Simulation summary

Calculations on ScTi3P2 (I4mm) with DFT-r2SCAN yield a cell length a of 3.654 Å, a cell length c of 14.07 Å, a calculated density of 4.427 g/cm^3, an avg. NN distance r_NN of 2.612 Å and a mean bond length at the P site for 9-fold coordination of 2.641 Å.
Calculations on a tantalum-for-tungsten substitution (Ta_W) in SrWGaO5 (C2/c) (sublattice concentration 1/4) with DFT-r2SCAN yield a cell length a of 6.891 Å, a unit-cell edge length b of 9.173 Å, a cell length c of 7.476 Å, an average distance from the dopant site to its 6 nearest neighbors of 1.987 Å and a change in cell volume per atom of 0.725 %.
With DFT-r2SCAN, we obtain for Zr6RuS (P-1) a cell length a of 5.264 Å, a unit-cell edge length b of 5.924 Å, a cell length c of 5.927 Å, a calculated density of 6.704 g/cm^3, an avg. NN distance r_NN of 2.509 Å and a nearest-neighbor distance averaged over Zr atoms of 2.506 Å.
Calculations on Sr2CN2F2 (P-3m1) with DFT-HSE06 yield a cell length a of 4.044 Å, a cell length c of 8.360 Å, a calculated density of 3.552 g/cm^3, an avg. NN distance r_NN of 1.954 Å and a shortest interatomic distance d_min of 1.226 Å.
With DFT-r2SCAN, we obtain for Ag8Cu (P-3m1) a cell length a of 2.890 Å and a cell length c of 20.76 Å.
Calculations on La3Pd2Ni7 (C2/m) with DFT-r2SCAN yield a cell length a of 8.828 Å, a unit-cell edge length b of 5.095 Å and a cell length c of 8.995 Å.
With DFT-r2SCAN, we obtain for Pt2PdCu3 (P4/mmm) a cell length a of 2.761 Å, a cell length c of 10.59 Å, a calculated density of 14.14 g/cm^3, an avg. NN distance r_NN of 2.629 Å and a mean bond length at the Pt site for 12-fold coordination of 2.676 Å.
With r2SCAN+D3(BJ), we obtain for a germanium-for-phosphorus substitution (Ge_P) in AuPSe4 (P-1) (sublattice concentration 1/6) a cell length a of 5.937 Å, a unit-cell edge length b of 7.261 Å, a cell length c of 8.262 Å, an average distance from the dopant site to its 4 nearest neighbors of 2.355 Å and a change in cell volume per atom of -0.211 %.
With DFT-r2SCAN, we obtain for a lutetium-for-thorium substitution (Lu_Th) in CaLa2ThN4 (I4/mmm) (sublattice concentration 1/4) a cell length a of 5.120 Å, a cell length c of 10.63 Å, an average distance from the dopant site to its 6 nearest neighbors of 2.486 Å and a change in cell volume per atom of -2.016 %.
Calculations on La2YLuO6 (P21/c) with DFT-HSE06 yield a cell length a of 5.838 Å, a unit-cell edge length b of 6.040 Å, a cell length c of 10.28 Å and a conventional-cell β of 124.5 °.
Calculations on a calcium-for-lanthanum substitution (Ca_La) in KLaTi2O6 (Imm2) (sublattice concentration 1/4) with DFT-r2SCAN yield a cell length a of 5.515 Å, a unit-cell edge length b of 7.782 Å, a cell length c of 5.526 Å, an average distance from the dopant site to its 12 nearest neighbors of 2.782 Å and a change in cell volume per atom of -0.365 %.
With DFT-r2SCAN, we obtain for a hafnium-for-zinc substitution (Hf_Zn) in cubic spinel zinc gallium oxide (sublattice concentration 1/8) a cell length a of 8.413 Å, an average distance from the dopant site to its 4 nearest neighbors of 1.960 Å and a change in cell volume per atom of 3.081 %.